DFT results

AM05 gives trigonal BaNbBiO6 (P312) a mean electron mass of 0.49 m_e.
GGA-PBEsol gives monoclinic ordered Ta0.25Nb0.75NO (Cm) (remark: doubtful) a mean electron mass of 0.88 m_e.
HSE gives rhombohedral AuGeP (R3m) a mean electron mass of 0.17 m_e.
GGA-PBEsol gives orthorhombic AgBC4P2N2 (Cmm2) (remark: doubtful) a mean electron mass of 3.00 m_e.